Simulation summary

Crystal; Functional; Remark; Result
Ta on amorphous HfO2; r2SCAN with HSE06 band edges; "a learned potential made the glass; doubtful"; Schottky barrier height for holes 4.132 eV
ZrCu5 on H-terminated diamond(111); r²SCAN; -; energy per unit interface area 0.48 J/m2
Cd2SeTe(001)/ZrN interface; r²SCAN; -; energy per unit interface area 0.63 J/m2
c-BN(001)/HfGe interface; r2SCAN with HSE06 band edges; this method failed its lab check; "Schottky barrier height for electrons 3.38 eV; Schottky barrier height for holes 2.40 eV"